When an O atom (of a hydroxyl; neighbours In at 2.16 Å (which has 6 O), In at 2.25 Å (5 O); H at 0.981 Å; 0.98 Å from the defect) at interstitial H (charge +1; as a hydroxyl; nearest metals In at 2.6 Å, In at 2.6 Å, In at 2.6 Å, In at 2.8 Å and In at 3.4 Å) in a-InZnO (In:Zn = 5:1) (broadening = 1 eV, energy calibrated to expt. ZnO peak) is calculated with LAK with a full core hole on r²SCAN geometries (remark: not checked against measurements; a learned potential made the glass), the O K-edge absorption cross section at the 1st of 3 peaks is 0.97 Mb, the O K-edge absorption cross section at the 2nd of 3 peaks is 0.90 Mb and the photoabsorption cross-section σ at the 3rd of 3 O K-edge peaks is 0.40 Mb.
We ran r²SCAN with half a core hole on an O atom (of a hydroxyl; neighbours Zn at 2.03 Å (which has 4 O), Zn at 2.08 Å (4 O), Zn at 2.10 Å (4 O); H at 0.966 Å; 0.97 Å from the defect) at interstitial H (charge +1; as a hydroxyl; nearest metals Zn at 2.7 Å, Zn at 2.7 Å, Zn at 2.7 Å, Zn at 3.5 Å and In at 3.8 Å) in amorphous InGaZnO4 of low density (5.24 g/cm³) (1 eV broadening, energy scale calibrated to ZnO's measured peak) (remark: not checked against measurements; a learned potential made the glass) and found that its O K-edge absorption cross section at the 1st of 2 peaks is 1.72 Mb and its O K-edge absorption cross section at the 2nd of 2 peaks is 0.65 Mb.
We ran r²SCAN with a full core hole on an O atom (neighbours Ga at 1.83 Å (which has 4 O), Ga at 1.91 Å (5 O), In at 2.07 Å (6 O)) in amorphous phase of In-Ga-Zn-O with 2:1:1 cation stoichiometry (quenched, defect-free, sample ID 6, 1 eV broadening applied, energy calibrant: measured ZnO peak) (remark: not checked against measurements; a learned potential made the glass) and found that its O K-edge absorption cross section at the 1st of 3 peaks is 1.51 Mb, its O K-edge absorption cross section at the 2nd of 3 peaks is 0.66 Mb and its photoabsorption cross-section σ at the 3rd of 3 O K-edge peaks is 0.70 Mb.
When an O atom (neighbours Ga at 1.86 Å (which has 4 O), Ga at 1.89 Å (4 O), Zn at 1.97 Å (4 O)) in a-GaZnO (Ga:Zn = 1:1) (quenched, defect-free, sample ID 8, 1 eV broadening applied, energy calibrant: measured ZnO peak) is calculated with r²SCAN with a full core hole (remark: not checked against measurements; a learned potential made the glass), the O K-edge absorption cross section at the 1st of 4 peaks is 1.00 Mb, the O K-edge absorption cross section at the 2nd of 4 peaks is 1.12 Mb, the photoabsorption cross-section σ at the 3rd of 4 O K-edge peaks is 0.36 Mb and the oxygen K-edge X-ray absorption cross section at peak 4 of 4 is 0.35 Mb.
When the mean spectrum of 8 random O atoms in amorphous phase of In-Ga-Zn-O with 2:3:1 cation stoichiometry (quenched, defect-free, sample ID 3, 1 eV broadening applied, energy calibrant: measured ZnO peak) is calculated with LAK with a full core hole on r²SCAN geometries (remark: not checked against measurements; a learned potential made the glass), the O K-edge absorption cross section at the 1st of 2 peaks is 0.81 Mb and the O K-edge absorption cross section at the 2nd of 2 peaks is 0.84 Mb.
When an O atom (neighbours Ga at 1.84 Å (which has 4 O), Zn at 1.95 Å (4 O), Zn at 1.97 Å (5 O), Zn at 2.35 Å (5 O)) in amorphous phase of In-Ga-Zn-O with 1:3:6 cation stoichiometry (quenched, defect-free, sample ID 5, 1 eV broadening applied, energy calibrant: measured ZnO peak) is calculated with r²SCAN with half a core hole (remark: not checked against measurements; a learned potential made the glass), the O K-edge absorption cross section at the 1st of 3 peaks is 1.48 Mb, the O K-edge absorption cross section at the 2nd of 3 peaks is 0.60 Mb and the photoabsorption cross-section σ at the 3rd of 3 O K-edge peaks is 0.42 Mb.
We ran LAK with a full core hole on r²SCAN geometries on an O atom (neighbours Zn at 2.09 Å (which has 4 O), In at 2.22 Å (5 O), In at 2.23 Å (5 O), In at 2.34 Å (7 O)) in amorphous phase of In-Ga-Zn-O with 2:1:2 cation stoichiometry (quenched, defect-free, sample ID 5, 1 eV broadening applied, energy calibrant: measured ZnO peak) (remark: not checked against measurements; a learned potential made the glass) and found that its O K-edge absorption cross section at the 1st of 4 peaks is 1.23 Mb, its O K-edge absorption cross section at the 2nd of 4 peaks is 0.64 Mb, its photoabsorption cross-section σ at the 3rd of 4 O K-edge peaks is 0.53 Mb and its oxygen K-edge X-ray absorption cross section at peak 4 of 4 is 0.38 Mb.
We ran r²SCAN with half a core hole on an O atom (neighbours In at 2.07 Å (which has 6 O), In at 2.16 Å (6 O), In at 2.23 Å (6 O), In at 2.41 Å (6 O)) in amorphous phase of In-Ga-Zn-O with 4:1:1 cation stoichiometry (quenched, defect-free, sample ID 7, 1 eV broadening applied, energy calibrant: measured ZnO peak) (remark: not checked against measurements; a learned potential made the glass) and found that its O K-edge absorption cross section at the 1st of 2 peaks is 0.97 Mb and its O K-edge absorption cross section at the 2nd of 2 peaks is 1.07 Mb.